DFT results

We ran RPBE//rev-vdW-DF2 on MoOI2 adsorbed on the (110) facet of tetragonal-phase MoSi2 terminated by molybdenum and silicon (remark: the same calculation in rev-vdW-DF2 missed its lab check on binding energies) and found that its adsorption free energy in the harmonic approximation at 200 °C and 10 Pa is -1.71 eV, its adsorption free energy in the harmonic approximation at 300 °C and 10 Pa is -1.39 eV and its adsorption free energy in the harmonic approximation at 400 °C and 10 Pa is -1.07 eV. We ran optB88-vdW//rev-vdW-DF2 on adsorbed SiI2 on the silicon-terminated (210) surface of HfSi (indexed with b < c < a) (remark: the same calculation in rev-vdW-DF2 missed its lab check on binding energies) and found that its adsorption free energy in the harmonic approximation at 200 °C and 10 Pa is -1.84 eV, its adsorption free energy in the harmonic approximation at 300 °C and 10 Pa is -1.58 eV and its adsorption free energy in the harmonic approximation at 400 °C and 10 Pa is -1.32 eV.